Relaxed structures from a DFT study of Ga on Al's site at the Al core of the 90° Shockley partial in AlSb (F-43m)

They can include metastable forms and reference structures, such as a clean host or a free molecule. Learned potentials proposed many of the starting structures, and made any amorphous part.

The defect in the dipole's cell (Al287GaSb288, charge +3, net moment 1 μB), relaxed in r2SCAN:
576
Lattice="21.3824 -21.4636 0.0156 23.9224 21.4636 -0.0279 0 0 17.4789" pbc="T T T"
Sb 22.252 -18.34 0.022
Al 24.743 -17.426 0.03
Sb 17.072 -14.754 0.016
Sb 24.631 -14.753 0.016
Al 19.599 -13.858 0.018
Al 27.111 -13.804 0.012
Sb 11.957 -11.189 0.026
Sb 19.563 -11.176 0.009
Sb 27.087 -11.144 0.002
Al 22.088 -10.284 0.006
Al 9.39 -6.671 0.023
Al 32.134 -6.744 0.016
Sb 32.197 -4.069 0.016
Sb 9.316 -3.976 0.03
Al 4.186 -3.124 0.025
Al 1.249 0.456 0.037
Al 15.623 0.698 0.001
Sb 8.297 3.137 0.006
Sb 38.591 3.082 0.016
Al 25.566 4.045 -0.012
Al 41.116 4.031 -0.003
Sb 33.324 6.645 0.035
Sb 18.182 6.732 -0.008
Sb 25.687 6.718 -0.006
Al 20.698 7.612 -0.011
Al 28.227 7.604 0.003
Al 35.87 7.563 0.004
Sb 20.723 10.277 -0.001
Sb 28.271 10.286 0.001
Al 15.723 11.131 0.022
Al 23.231 11.185 -0.007
Al 30.806 11.176 0.018
Sb 23.194 13.86 -0.008
Sb 30.788 13.868 0.003
Al 18.192 14.675 -0.012
Al 25.706 14.757 -0.007
Sb 25.595 17.434 -0.014
Al 20.558 18.312 -0.016
Sb 3.812 -0.455 0.118
Al 8.812 0.483 0.118
Al 33.302 3.942 0.087
Sb 15.698 13.786 0.07
Al 34.72 -3.276 0.212
Sb 35.256 -0.668 0.736
Sb 37.901 -0.668 1.934
Al 12.011 0.719 1.888
Al 13.254 -6.654 2.132
Sb 13.308 -3.943 2.052
Al 15.932 -3.149 2.137
Sb 31.339 -0.499 2.12
Al 26.471 0.47 2.096
Sb 11.846 3.319 2.125
Al 9.453 7.668 2.128
Sb 18.494 -18.327 2.2
Al 21.005 -17.422 2.208
Sb 20.873 -14.75 2.199
Sb 28.357 -14.709 2.18
Al 15.754 -13.903 2.2
Al 23.382 -13.853 2.199
Sb 15.75 -11.199 2.192
Sb 23.343 -11.179 2.188
Sb 30.823 -11.152 2.166
Al 10.691 -10.26 2.215
Al 18.291 -10.298 2.196
Al 25.847 -10.27 2.189
Al 33.345 -10.343 2.177
Sb 33.339 -7.7 2.182
Sb 18.336 -7.606 2.195
Sb 25.88 -7.599 2.18
Sb 10.702 -7.544 2.207
Al 20.879 -6.716 2.185
Al 28.391 -6.711 2.176
Sb 5.51 -3.994 2.215
Sb 21.014 -4.033 2.184
Sb 28.491 -4.037 2.171
Al 38.267 -3.309 2.19
Al 31.004 -3.173 2.194
Al 23.559 -3.117 2.172
Al 8.034 -3.047 2.247
Sb 16.395 -0.481 2.207
Sb 23.907 -0.449 2.15
Al 18.968 0.458 2.156
Al 42.814 0.473 2.162
Sb 4.608 3.119 2.196
Sb 19.267 3.12 2.167
Sb 26.829 3.132 2.161
Al 37.185 3.886 2.197
Al 21.798 4.032 2.167
Al 29.413 3.999 2.175
Al 7.051 4.099 2.165
Al 14.367 4.133 2.195
Sb 37.133 6.605 2.182
Sb 21.918 6.703 2.175
Sb 29.501 6.686 2.181
Sb 14.433 6.775 2.173
Al 16.953 7.606 2.184
Al 24.439 7.617 2.178
Al 32.058 7.553 2.23
Sb 16.969 10.259 2.201
Sb 24.484 10.294 2.18
Sb 32.087 10.261 2.202
Al 19.471 11.158 2.184
Al 27.008 11.193 2.183
Sb 19.435 13.825 2.186
Sb 26.988 13.876 2.18
Al 21.928 14.739 2.179
Al 29.513 14.782 2.188
Sb 21.812 17.412 2.169
Al 24.302 18.327 2.17
Sb 23.96 21 2.188
Al 35.836 -6.854 2.297
Al 5.138 0.473 2.264
Sb 34.534 3.034 2.322
Sb 35.8 -4.205 2.425
Sb 7.77 -0.361 2.426
Al 33.789 0.456 2.654
Sb 12.745 -0.477 4.13
Al 30.093 0.463 4.25
Al 38.916 0.452 4.237
Sb 14.51 -7.547 4.348
Al 12.114 -3.106 4.295
Sb 27.584 -0.452 4.32
Sb 41.506 -0.464 4.282
Al 22.676 0.461 4.347
Sb 15.554 3.142 4.339
Sb 23.021 3.124 4.349
Al 25.57 4.036 4.345
Al 41.11 4.022 4.348
Sb 10.698 6.849 4.318
Al 20.558 18.332 4.347
Sb 22.262 -18.338 4.392
Al 24.754 -17.427 4.398
Sb 17.069 -14.764 4.38
Sb 24.628 -14.759 4.384
Al 19.597 -13.868 4.381
Al 27.118 -13.85 4.381
Sb 11.959 -11.201 4.392
Sb 19.567 -11.188 4.375
Sb 27.074 -11.188 4.371
Al 14.487 -10.26 4.37
Al 22.09 -10.292 4.372
Al 29.572 -10.308 4.358
Sb 29.573 -7.659 4.361
Sb 22.131 -7.613 4.364
Al 32.095 -6.885 4.367
Al 17.069 -6.684 4.371
Al 24.65 -6.704 4.363
Al 9.444 -6.586 4.398
Sb 32.091 -4.252 4.356
Sb 39.493 -4.103 4.403
Sb 17.166 -3.984 4.372
Sb 24.776 -4.028 4.354
Sb 9.456 -3.849 4.408
Al 4.163 -3.131 4.389
Al 19.757 -3.125 4.358
Al 27.298 -3.122 4.352
Sb 3.837 -0.455 4.403
Sb 20.091 -0.455 4.388
Al 1.289 0.463 4.372
Al 15.231 0.493 4.394
Sb 30.661 3.094 4.386
Sb 38.567 3.109 4.362
Sb 8.207 3.267 4.391
Al 18.069 4.033 4.355
Al 10.657 4.219 4.365
Sb 33.319 6.633 4.442
Sb 18.166 6.697 4.366
Sb 25.695 6.715 4.356
Al 35.871 7.549 4.376
Al 20.68 7.594 4.359
Al 28.235 7.61 4.361
Al 13.208 7.663 4.359
Sb 13.21 10.304 4.364
Sb 20.715 10.261 4.364
Sb 28.287 10.3 4.364
Al 15.731 11.118 4.395
Al 23.222 11.175 4.365
Al 30.824 11.206 4.377
Sb 15.718 13.762 4.44
Sb 23.187 13.85 4.363
Sb 30.832 13.914 4.369
Al 18.193 14.693 4.381
Al 25.697 14.749 4.362
Sb 25.579 17.425 4.355
Al 33.29 3.928 4.508
Al 34.513 -3.302 4.601
Al 8.803 0.687 4.737
Sb 34.009 -0.682 5.14
Al 11.136 0.708 5.872
Sb 31.351 -0.669 6.301
Sb 30.823 -11.145 6.549
Sb 18.348 -7.598 6.541
Sb 25.862 -7.62 6.55
Al 20.888 -6.712 6.544
Al 28.372 -6.75 6.548
Sb 28.443 -4.088 6.544
Sb 21.018 -4.032 6.531
Al 30.959 -3.299 6.529
Al 23.563 -3.118 6.536
Sb 23.898 -0.452 6.527
Sb 37.912 -0.513 6.474
Al 26.435 0.485 6.519
Al 42.793 0.459 6.471
Sb 19.262 3.109 6.539
Sb 26.806 3.144 6.539
Sb 11.896 3.209 6.462
Al 21.795 4.023 6.535
Al 29.375 4.03 6.543
Al 14.375 4.096 6.51
Sb 14.432 6.745 6.527
Sb 21.915 6.697 6.543
Al 24.438 7.604 6.542
Al 9.457 7.671 6.522
Sb 24.48 10.281 6.547
Al 27.003 11.174 6.549
Sb 26.973 13.855 6.546
Al 21.932 14.748 6.546
Al 29.495 14.75 6.55
Sb 21.817 17.425 6.535
Al 24.308 18.337 6.54
Sb 23.979 21.014 6.52
Sb 18.469 -18.339 6.564
Al 20.987 -17.437 6.573
Sb 20.862 -14.763 6.57
Sb 28.353 -14.698 6.586
Al 15.799 -13.856 6.566
Al 23.372 -13.866 6.57
Sb 15.771 -11.167 6.551
Sb 23.332 -11.192 6.56
Al 10.693 -10.263 6.577
Al 18.308 -10.282 6.555
Al 25.837 -10.288 6.554
Al 33.339 -10.316 6.568
Sb 33.336 -7.669 6.577
Sb 10.705 -7.547 6.577
Al 35.844 -6.843 6.634
Al 13.255 -6.647 6.553
Sb 5.472 -4.034 6.567
Sb 13.312 -3.933 6.553
Al 38.23 -3.193 6.564
Al 7.983 -3.086 6.582
Al 15.917 -3.084 6.582
Al 4.924 0.464 6.647
Al 18.838 0.458 6.582
Sb 4.592 3.13 6.582
Al 37.282 4.008 6.583
Al 7.042 4.111 6.6
Sb 29.486 6.71 6.554
Sb 37.193 6.692 6.559
Al 16.945 7.6 6.553
Al 32.04 7.585 6.597
Sb 16.97 10.254 6.578
Sb 32.081 10.283 6.57
Al 19.475 11.143 6.551
Sb 19.448 13.805 6.551
Sb 35.813 -4.193 6.713
Sb 7.432 -0.453 6.724
Sb 16.216 -0.401 6.696
Sb 34.741 3.083 6.698
Al 35.479 0.499 7.02
Sb 11.241 -0.436 8.36
Al 11.823 -3.073 8.65
Sb 27.754 -0.449 8.637
Al 39.166 0.443 8.606
Al 30.352 0.459 8.601
Sb 19.564 -11.179 8.745
Sb 27.086 -11.144 8.745
Al 14.496 -10.286 8.741
Al 22.089 -10.285 8.744
Al 29.591 -10.256 8.731
Sb 14.54 -7.589 8.717
Sb 22.128 -7.605 8.734
Sb 29.619 -7.595 8.736
Al 17.093 -6.716 8.731
Al 24.65 -6.7 8.734
Sb 39.487 -4.127 8.723
Sb 17.223 -4.032 8.717
Sb 24.78 -4.02 8.724
Al 19.79 -3.139 8.722
Al 27.307 -3.108 8.723
Sb 20.148 -0.474 8.699
Sb 41.677 -0.469 8.694
Al 22.684 0.464 8.7
Sb 8.301 3.148 8.748
Sb 23.022 3.126 8.72
Sb 30.691 3.115 8.702
Sb 15.586 3.278 8.722
Al 25.565 4.044 8.725
Al 41.116 4.03 8.737
Al 10.731 4.15 8.652
Al 18.114 4.079 8.722
Sb 18.189 6.732 8.735
Sb 25.685 6.717 8.732
Sb 10.708 6.792 8.689
Al 13.213 7.635 8.713
Al 20.7 7.616 8.729
Al 28.225 7.601 8.742
Al 35.87 7.563 8.744
Sb 13.215 10.277 8.722
Sb 20.726 10.281 8.739
Sb 28.267 10.283 8.74
Al 23.232 11.186 8.732
Sb 23.194 13.861 8.732
Sb 30.779 13.861 8.743
Al 18.193 14.677 8.727
Al 25.705 14.757 8.733
Sb 25.591 17.433 8.727
Al 20.559 18.314 8.724
Sb 22.245 -18.341 8.764
Al 24.734 -17.426 8.774
Sb 17.072 -14.755 8.756
Sb 24.628 -14.752 8.758
Al 19.6 -13.86 8.756
Al 27.107 -13.805 8.756
Sb 11.957 -11.19 8.766
Al 9.38 -6.683 8.764
Al 32.135 -6.744 8.755
Sb 32.198 -4.069 8.755
Sb 9.292 -3.99 8.771
Al 4.18 -3.126 8.766
Al 1.243 0.455 8.78
Sb 38.591 3.082 8.755
Al 33.302 3.942 8.826
Sb 33.324 6.645 8.774
Al 15.723 11.135 8.762
Al 30.802 11.17 8.757
Sb 15.699 13.789 8.809
Sb 3.802 -0.458 8.86
Al 8.703 0.484 8.868
Al 15.114 0.682 8.934
Al 34.721 -3.276 8.951
Sb 35.256 -0.667 9.475
Al 12.647 0.706 10.312
Sb 37.902 -0.667 10.673
Sb 13.317 -3.922 10.784
Al 26.479 0.471 10.826
Sb 11.923 3.228 10.829
Sb 18.492 -18.327 10.942
Sb 20.872 -14.751 10.94
Sb 28.358 -14.712 10.922
Al 15.754 -13.904 10.94
Al 23.38 -13.852 10.94
Sb 15.751 -11.2 10.932
Sb 23.341 -11.178 10.928
Sb 30.822 -11.151 10.906
Al 18.292 -10.301 10.931
Al 25.846 -10.268 10.93
Al 33.343 -10.339 10.917
Sb 33.339 -7.697 10.922
Sb 18.339 -7.611 10.923
Sb 25.879 -7.597 10.92
Sb 10.707 -7.539 10.945
Al 20.88 -6.719 10.92
Al 28.389 -6.708 10.917
Al 13.258 -6.637 10.869
Sb 21.017 -4.036 10.913
Sb 28.49 -4.033 10.91
Al 38.267 -3.308 10.929
Al 31.004 -3.173 10.933
Al 15.946 -3.115 10.875
Al 23.561 -3.117 10.906
Sb 16.468 -0.468 10.924
Sb 23.92 -0.45 10.868
Sb 31.337 -0.499 10.859
Al 18.998 0.464 10.888
Al 42.815 0.473 10.905
Sb 4.603 3.116 10.938
Sb 19.286 3.124 10.904
Sb 26.831 3.133 10.899
Al 37.185 3.886 10.936
Al 21.808 4.036 10.906
Al 29.414 4.001 10.913
Al 7.048 4.095 10.901
Al 14.376 4.189 10.895
Sb 37.133 6.604 10.921
Sb 21.924 6.706 10.914
Sb 29.502 6.688 10.92
Sb 14.45 6.819 10.917
Al 16.968 7.625 10.921
Al 24.442 7.619 10.917
Al 9.455 7.669 10.862
Sb 16.978 10.274 10.941
Sb 24.485 10.295 10.92
Sb 32.089 10.263 10.941
Al 19.478 11.168 10.923
Al 27.008 11.193 10.923
Sb 19.438 13.832 10.926
Sb 26.986 13.875 10.921
Al 21.931 14.743 10.919
Al 29.511 14.778 10.93
Sb 21.814 17.415 10.91
Al 24.302 18.329 10.912
Sb 23.962 21.001 10.935
Al 21.002 -17.422 10.95
Al 10.693 -10.256 10.954
Al 35.836 -6.852 11.036
Sb 5.504 -3.999 10.956
Al 8.027 -3.056 10.995
Al 5.114 0.468 11.016
Al 32.06 7.555 10.969
Sb 34.534 3.034 11.062
Sb 35.8 -4.203 11.165
Sb 7.734 -0.376 11.186
Al 33.788 0.456 11.393
Sb 12.784 -0.42 12.774
Al 12.145 -3.039 13.021
Sb 41.504 -0.464 13.023
Al 30.092 0.464 12.989
Al 38.915 0.452 12.977
Sb 15.567 3.142 13.036
Al 10.707 4.188 13.032
Sb 10.708 6.826 13.035
Sb 22.262 -18.338 13.134
Al 24.754 -17.428 13.14
Sb 17.068 -14.764 13.12
Sb 24.627 -14.759 13.125
Al 19.596 -13.867 13.122
Al 27.117 -13.851 13.12
Sb 11.959 -11.199 13.131
Sb 19.566 -11.187 13.113
Sb 27.073 -11.188 13.111
Al 14.487 -10.256 13.108
Al 22.089 -10.291 13.112
Al 29.572 -10.306 13.096
Sb 29.572 -7.657 13.101
Sb 22.13 -7.612 13.103
Sb 14.511 -7.542 13.084
Al 32.094 -6.885 13.108
Al 17.077 -6.699 13.101
Al 24.649 -6.701 13.102
Al 9.453 -6.573 13.135
Sb 32.09 -4.252 13.096
Sb 39.493 -4.102 13.143
Sb 17.184 -4.006 13.089
Sb 24.775 -4.025 13.092
Sb 9.483 -3.834 13.141
Al 4.164 -3.133 13.132
Al 19.772 -3.132 13.092
Al 27.297 -3.12 13.092
Sb 20.166 -0.467 13.09
Sb 27.581 -0.449 13.058
Al 1.289 0.464 13.122
Al 15.27 0.481 13.081
Al 22.725 0.462 13.077
Sb 23.033 3.128 13.089
Sb 30.661 3.095 13.126
Sb 38.566 3.109 13.103
Sb 8.236 3.275 13.12
Al 18.074 4.036 13.082
Al 25.578 4.04 13.086
Al 41.109 4.022 13.089
Sb 18.174 6.699 13.102
Sb 25.7 6.719 13.096
Al 20.685 7.597 13.097
Al 28.24 7.614 13.1
Al 35.871 7.55 13.115
Al 13.207 7.675 13.094
Sb 13.209 10.314 13.107
Sb 20.718 10.264 13.102
Sb 28.291 10.304 13.103
Al 15.732 11.121 13.133
Al 23.224 11.177 13.105
Al 30.829 11.212 13.117
Sb 23.189 13.851 13.103
Sb 30.84 13.921 13.108
Al 18.194 14.695 13.121
Al 25.698 14.75 13.103
Sb 25.58 17.425 13.097
Al 20.558 18.333 13.088
Sb 3.836 -0.457 13.164
Al 33.289 3.929 13.248
Sb 33.32 6.635 13.182
Sb 15.718 13.765 13.18
Al 34.512 -3.302 13.342
Al 8.762 0.69 13.481
Sb 34.007 -0.681 13.88
Ga 11.11 0.775 14.446
Sb 31.347 -0.668 15.042
Sb 37.909 -0.513 15.213
Al 42.79 0.459 15.212
Sb 11.89 3.223 15.178
Al 14.369 4.09 15.184
Al 9.464 7.661 15.239
Sb 18.469 -18.338 15.305
Al 20.987 -17.435 15.314
Sb 20.861 -14.761 15.31
Sb 28.359 -14.701 15.322
Al 15.798 -13.855 15.305
Al 23.372 -13.865 15.31
Sb 15.771 -11.165 15.289
Sb 23.331 -11.19 15.301
Sb 30.826 -11.153 15.281
Al 10.696 -10.258 15.316
Al 18.308 -10.284 15.295
Al 25.836 -10.286 15.293
Al 33.339 -10.315 15.311
Sb 33.336 -7.669 15.319
Sb 18.349 -7.6 15.281
Sb 25.86 -7.618 15.29
Sb 10.71 -7.54 15.314
Al 20.889 -6.713 15.286
Al 28.371 -6.749 15.288
Al 13.258 -6.633 15.288
Sb 28.441 -4.087 15.285
Sb 5.484 -4.031 15.307
Sb 21.024 -4.034 15.272
Sb 13.314 -3.913 15.286
Al 30.957 -3.298 15.27
Al 38.229 -3.193 15.304
Al 8.002 -3.094 15.314
Al 15.94 -3.149 15.307
Al 23.568 -3.117 15.278
Sb 16.388 -0.481 15.282
Sb 23.908 -0.451 15.277
Al 18.967 0.457 15.281
Al 26.442 0.486 15.264
Sb 4.605 3.13 15.317
Sb 19.269 3.119 15.273
Sb 26.809 3.146 15.282
Al 21.804 4.03 15.275
Al 29.377 4.032 15.284
Al 37.281 4.009 15.323
Al 7.056 4.108 15.329
Sb 14.432 6.741 15.26
Sb 21.921 6.702 15.282
Sb 29.489 6.712 15.295
Sb 37.192 6.693 15.298
Al 16.945 7.599 15.283
Al 24.444 7.608 15.282
Al 32.042 7.588 15.337
Sb 16.969 10.254 15.316
Sb 24.483 10.284 15.287
Sb 32.084 10.287 15.309
Al 19.475 11.142 15.289
Al 27.007 11.178 15.289
Sb 19.448 13.804 15.291
Sb 26.978 13.858 15.286
Al 21.931 14.747 15.286
Al 29.501 14.753 15.289
Sb 21.816 17.425 15.275
Al 24.307 18.337 15.281
Sb 23.975 21.013 15.264
Al 35.844 -6.844 15.374
Al 4.955 0.464 15.395
Sb 34.74 3.083 15.438
Sb 35.812 -4.194 15.453
Sb 7.475 -0.457 15.493
Al 35.477 0.499 15.76
Sb 11.452 -0.368 17.053
Al 39.163 0.443 17.345
Al 30.351 0.459 17.343
Al 11.844 -3.045 17.404
Sb 41.672 -0.471 17.434
Sb 27.752 -0.448 17.386
Sb 30.692 3.114 17.443
Sb 15.549 3.299 17.441
Al 10.702 4.168 17.357
Sb 10.704 6.805 17.422
Al 13.214 7.624 17.447
Al 14.496 -10.285 17.479
Al 29.594 -10.262 17.465
Sb 14.538 -7.587 17.453
Sb 22.127 -7.603 17.477
Sb 29.62 -7.6 17.474
Al 17.094 -6.726 17.474
Al 24.649 -6.699 17.475
Sb 39.485 -4.129 17.462
Sb 17.233 -4.042 17.465
Sb 24.779 -4.019 17.468
Al 19.8 -3.143 17.465
Al 27.307 -3.108 17.465
Sb 20.159 -0.477 17.459
Al 22.694 0.464 17.453
Sb 23.022 3.127 17.463
Al 18.113 4.08 17.459
Sb 13.217 10.268 17.463
